Simulation summary

Within r2SCAN+D3(BJ), SrAgZnSi₂(100) surface [I4̄m2] (6.4 Å thick film) is found to have a surface energy per unit area of 1.29 J/m².
The (11-20) surface of Ba2MgAu6Si [R-3m] (6.7 Å film) was studied in HISS (remark: doubtful: it includes the strain energy of another functional's geometry), where its surface energy per unit area equals 0.57 J/m².
Within DFT-PBEsol, VMn₂Al₅(100) surface [I4/mmm] (5.7 Å thick film) is found to have a surface energy per unit area of 2.01 J/m².
The (11-20) surface of Ga2Al3PAs4 [R3m] (8.0 Å film) was studied in DFT-HSE06, where its surface energy per unit area equals 0.77 J/m².
The (100) surface of ZrCoSi [Pnma] (9.6 Å film) was studied in DFT-PBEsol, where its surface energy per unit area equals 2.55 J/m².
Within MACE-MPA-0 (machine-learned potential), In₃PAs₂(101̄0) surface [P3̄m1] (6.8 Å thick film) is found to have a surface energy per unit area of 0.41 J/m².
The (100) surface of GdIr2Si2 [I4/mmm] (8.1 Å film) was studied in DFT-r2SCAN (remark: not the ground state), where its surface energy per unit area equals 2.18 J/m².
Within DFT-HSE06, AlNbC₂(101̄0) surface [R3̄m] (9.0 Å thick film) (remark: doubtful: it includes the strain energy of another functional's geometry) is found to have a surface energy per unit area of 3.26 J/m².